Computed values

Mn₂CoGa (space group F4̄3m), substitutional titanium on the cobalt site, 12.5% Ti | PBEsol+DMFT | long-time d-shell moment in the paramagnet (maximum over sites): 3.289 μB | max. instantaneous d moment: 3.511 μB
(110) Ir₃Ni surface (space group Pmmm), 6.5 Å film | PBEsol | specific surface energy: 2.59 J m⁻²
TaSnS₄ (space group P2₁/m) | r2SCAN+rVV10 | formation energy per atom: -0.91 eV/atom
CaCo4P2 (space group P42/mnm), neutral P vacancy, 28-atom cell | SOGGA (remark: doubtful: the result may owe much to the strain of another method's geometry) | spin polarisation of the electronic states near the Fermi level: -23.36 % | total magnetization of the cell: 8.561 μB | maximum local spin moment: 1.025 μB
Ba3Cu4P4 (space group P-3m1), B substituting for P (3-fold site), 1 in 12 | r2SCAN | electronic density of states near the Fermi level (within about 0.4 eV): 0.493 states/eV per atom
Cu3TaS3Te (space group R3m), Mn substituting for Cu, 1 in 12 | r2SCAN | total magnetization of the cell: 4 μB | maximum local spin moment: 3.767 μB
(112̄0) MgPb₂Sn₂S₅ surface (space group R3m), 4.0 Å film | LDA | calculated minimum vertical band gap: 1.761 eV
(100) TiPd₃ surface (space group I4/mmm), 5.8 Å film | HSEsol | electronic density of states near the Fermi level (within about 0.2 eV): 0.618 states/eV per atom
(100) ZrNi₂Al₅ surface (space group I4/mmm), 6.0 Å film | r2SCAN+SOC (remark: doubtful: it includes the strain energy of another functional's geometry) | specific surface energy: 1.89 J m⁻²
(010) RbCl₂F surface (space group Cm), 4.6 Å film | PET-MAD-S 1.6 (machine-learned potential) | specific surface energy: 0.13 J m⁻²
CaMg₅P₄ (space group P3̄m1) | PBEsol (remark: without LO-TO splitting) | ω_max(Γ): 343 cm⁻¹
Rb2PdSSe (space group Imm2) | PBEsol | mean atomic volume: 27.1 A^3/atom
GaAlAsSb (space group Pmc21) | r2SCAN | hole eff. mass (directional harmonic avg.): 0.169 m_e
Ba₈Ca (space group I4/mmm) | LDA (remark: doubtful: it includes the strain energy of another functional's geometry) | formation energy per atom: 0.08 eV/atom
Sr₂Ir₄InGe₃ (space group C222), substitutional arsenic on the germanium site (4-fold site), 1 in 9 | HSE06 | electronic density of states near the Fermi level (within about 0.4 eV): 0.360 states/eV per atom
CaGa₄O₇ (space group C2/c) | HISS | calculated largest Eg near the Fermi energy: 5.494 eV | calculated HOMO-LUMO energy gap ΔEHL: 5.494 eV
Sn2GeSi3N8 (space group R3m), neutral N vacancy (next to 1 Ge and 3 Si), 28-atom cell | HSE06 | calculated largest Eg near the Fermi energy: 0.711 eV | calculated HOMO-LUMO energy gap ΔEHL: 0.000 eV
TaMn₄Zn (space group F4̄3m), neutral antisite zinc on the tantalum sublattice, 24-atom cell, from the pure elements | LDA (remark: doubtful: it includes the strain energy of another functional's geometry) | defect formation energy: 2.35 eV
Zr₂CSi (space group Pmn2₁) | PET-OMat-S (machine-learned potential) (remark: doubtful: it relaxed to a cell whose proportions differ from the given one's by over 8%) | formation energy per atom: -0.54 eV/atom
lithium hexafluoroantimonate(V) (LiSbF₆) (space group R3̄), substitutional mercury on the lithium site, 1 in 4 | mTASK | total magnetization of the cell: 1 μB | maximum local spin moment: 0.590 μB
Be₂BO₃F (space group R3̄c), substitutional tin on the boron site, 1 in 6 | r2SCAN (remark: doubtful: two programs disagree under PBEsol) | maximum local spin moment: 0.136 μB
TaW3S7Te (space group P1), Br substituting for S (site 3 of 7), 1 in 14 | MACE-MPA-0 (machine-learned potential) (remark: doubtful: it includes the strain energy of another functional's geometry) | substitutional energy: 0.72 eV
MoMnGaC (space group P3̄m1) | PBEsol | lowest optical phonon frequency at Γ (imaginary shown as negative): 83.24 cm⁻¹
Y4As3Te (space group Pmmm), I substituting for Te, 1 in 4 | LDA | electronic density of states near the Fermi level (within about 0.4 eV): 0.272 states/eV per atom